DFT results

r2SCAN+rVV10 predicts that Co substituting for Ni in Sr2NiSi3 (Pmm2) (1 in 4) has a substitution energy of 0.86 eV. HSE03 predicts that a (1 0 0) slab of tetragonal HfCo4Ge6 (I-42m, No. 121) (9.2 Å film) has a work function of 4.47 eV.